First-principles data

learned potential, on a structure that it relaxed and DFT didn't predicts that the (131) face of monoclinic Cr6C5 in C2/m, monoclinic (slab: large) has a machine-learning force field (MLFF) adsorption energy ΔE_ads of N at a geometry relaxed only with the MLFF of -0.41 eV, a machine-learning force field (MLFF) adsorption energy ΔE_ads of O at a geometry relaxed only with the MLFF of 0.13 eV and an E_ads(N) − E_ads(O) from an MLIP (MLIP-relaxed structure, no DFT relaxation) of -0.54 eV. learned potential, on a structure that it relaxed and DFT didn't gives the (100) face of orthorhombic Mn2Os3Si in Immm, orthorhombic (slab: large) a machine-learning force field (MLFF) adsorption energy ΔE_ads of N at a geometry relaxed only with the MLFF of -0.95 eV, a machine-learning force field (MLFF) adsorption energy ΔE_ads of O at a geometry relaxed only with the MLFF of -0.67 eV and an E_ads(N) − E_ads(O) from an MLIP (MLIP-relaxed structure, no DFT relaxation) of -0.28 eV.